We ran r2SCAN+D3(BJ)-ATM on tungsten diselenide in P63mc, no. 186 and found that its relative energy vs. the 2H polytype is 4.38 meV atom⁻¹.